First-principles data

orthorhombic Y<sub>3</sub>Au (space group Pnma), 197Au Mössbauer spectroscopy
functional: DFT (r2SCAN)
Mössbauer quadrupole splitting of gold: 3.17 mm/s
principal EFG component V<sub>zz</sub> at the Au site: 29.3 ×10²¹ V/m²
η of the EFG at Au: 0.36

monoclinic La<sub>8</sub>AuZn<sub>2</sub> (space group C2/m), 197Au Mössbauer spectroscopy
functional: DFT (r2SCAN)
Mössbauer quadrupole splitting of gold: -0.62 mm/s
principal EFG component V<sub>zz</sub> at the Au site: -5.84 ×10²¹ V/m²
η of the EFG at Au: 0.16

rhombohedral FrRb<sub>2</sub>Au<sub>3</sub>P<sub>2</sub> (space group R-3m), 197Au Mössbauer spectroscopy
functional: r2SCAN+rVV10
Mössbauer quadrupole splitting of gold: -6.05 mm/s
principal EFG component V<sub>zz</sub> at the Au site: -57.0 ×10²¹ V/m²
η of the EFG at Au: 0.05

rhombohedral Sr<sub>3</sub>EuIrO<sub>6</sub> (space group R-3c), 193Ir Mössbauer spectroscopy
functional: DFT (r2SCAN)
Mössbauer quadrupole splitting of iridium: 2.46 mm/s
principal EFG component V<sub>zz</sub> at the Ir site: 15.9 ×10²¹ V/m²
η of the EFG at Ir: 0.00